Simulation summary

compound  case  functional  remark  log10 of the rate of crossing the barrier in s⁻¹ (from the gas at 1 Torr, per free site, 400 °C)  log10 of the rate of crossing the barrier in s⁻¹ (from the gas at 1 Torr, per free site, 600 °C)  log10 of the rate of crossing the barrier in s⁻¹ (from the gas at 1 Torr, per free site, 800 °C)  log10 of the rate of crossing the barrier in s⁻¹ (from the gas at 1 Torr, per free site, 1000 °C)  log10 of the rate constant of crossing the barrier in s⁻¹ (from the adsorbed state, 400 °C)  log10 of the rate constant of crossing the barrier in s⁻¹ (from the adsorbed state, 600 °C)
H-passivated Si(001)-(2×1)  reaction Si2H6(g) + H* → SiH3* + SiH4(g) (exchange with a surface group; the molecule's Si atom gives one of its own H atoms to the leaving group, and takes the surface's) at a surface Si atom, A = 2.36 nm² per surface cell  transition-state theory on r2SCAN+rVV10  not checked against measurements  -9.5  -6.7  -4.9  -3.6  -1.1  2.1